Calculated properties

- ScTi4N4 in I4/m: r2SCAN meta-GGA r.m.s. velocity on the Fermi surface 4.32 10⁵ m/s, ωp,a 3.02 eV, plasma energy along the b direction 3.02 eV, intraband plasma frequency for c-axis polarisation 4.84 eV
- Ag3Sb in Fm-3m: r2SCAN meta-GGA r.m.s. velocity on the Fermi surface 6.41 10⁵ m/s, ωp,a 3.55 eV, plasma energy along the b direction 3.55 eV, intraband plasma frequency for c-axis polarisation 3.55 eV
- Cu3In in Pmmn: r2SCAN meta-GGA r.m.s. velocity on the Fermi surface 10.75 10⁵ m/s, ωp,a 8.70 eV, plasma energy along the b direction 7.74 eV, intraband plasma frequency for c-axis polarisation 8.22 eV
- Ti2CAs in P63/mmc: r2SCAN meta-GGA r.m.s. velocity on the Fermi surface 3.70 10⁵ m/s, ωp,a 3.72 eV, plasma energy along the b direction 3.72 eV, intraband plasma frequency for c-axis polarisation 4.95 eV
- scandium indium sulfide Sc2InS in P63/mmc: r2SCAN meta-GGA r.m.s. velocity on the Fermi surface 4.20 10⁵ m/s, ωp,a 3.75 eV, plasma energy along the b direction 3.75 eV, intraband plasma frequency for c-axis polarisation 2.27 eV
- yttrium carbide Y3C5 in P4/mmm: r2SCAN meta-GGA r.m.s. velocity on the Fermi surface 4.81 10⁵ m/s, ωp,a 3.04 eV, plasma energy along the b direction 3.04 eV, intraband plasma frequency for c-axis polarisation 1.61 eV
- silver tin telluride AgSnTe2 in P4/mmm: r2SCAN meta-GGA r.m.s. velocity on the Fermi surface 6.91 10⁵ m/s, ωp,a 4.47 eV, plasma energy along the b direction 4.47 eV, intraband plasma frequency for c-axis polarisation 5.65 eV
- magnesium hafnium nitride MgHf2N3 in Immm: r2SCAN meta-GGA r.m.s. velocity on the Fermi surface 8.36 10⁵ m/s, ωp,a 5.92 eV, plasma energy along the b direction 4.58 eV, intraband plasma frequency for c-axis polarisation 5.41 eV
- rock-salt NbC in Fm-3m: r2SCAN meta-GGA r.m.s. velocity on the Fermi surface 8.56 10⁵ m/s, ωp,a 7.71 eV, plasma energy along the b direction 7.71 eV, intraband plasma frequency for c-axis polarisation 7.71 eV
- scandium hafnium selenide Sc2HfSe4 in Cmmm: r2SCAN meta-GGA r.m.s. velocity on the Fermi surface 5.21 10⁵ m/s, ωp,a 3.48 eV, plasma energy along the b direction 3.79 eV, intraband plasma frequency for c-axis polarisation 4.26 eV
- Ca3Bi4O12 in Im-3m: r2SCAN meta-GGA r.m.s. velocity on the Fermi surface 8.41 10⁵ m/s, ωp,a 3.04 eV, plasma energy along the b direction 3.04 eV, intraband plasma frequency for c-axis polarisation 3.04 eV
- TaZn3 in Pm-3m: r2SCAN meta-GGA r.m.s. velocity on the Fermi surface 6.81 10⁵ m/s, ωp,a 4.87 eV, plasma energy along the b direction 4.87 eV, intraband plasma frequency for c-axis polarisation 4.87 eV
- intermetallic Sc2Al3 in Fdd2: r2SCAN meta-GGA r.m.s. velocity on the Fermi surface 3.24 10⁵ m/s, ωp,a 3.47 eV, plasma energy along the b direction 2.63 eV, intraband plasma frequency for c-axis polarisation 3.37 eV
- Ta2MoOs in Fm-3m: r2SCAN meta-GGA r.m.s. velocity on the Fermi surface 6.70 10⁵ m/s, ωp,a 4.27 eV, plasma energy along the b direction 4.27 eV, intraband plasma frequency for c-axis polarisation 4.27 eV
- hafnium titanium nitride HfTi3N4 in Cmmm: r2SCAN meta-GGA r.m.s. velocity on the Fermi surface 6.61 10⁵ m/s, ωp,a 6.61 eV, plasma energy along the b direction 6.85 eV, intraband plasma frequency for c-axis polarisation 6.95 eV
- YZrSn in P4/nmm: r2SCAN meta-GGA r.m.s. velocity on the Fermi surface 3.41 10⁵ m/s, ωp,a 3.06 eV, plasma energy along the b direction 3.06 eV, intraband plasma frequency for c-axis polarisation 1.42 eV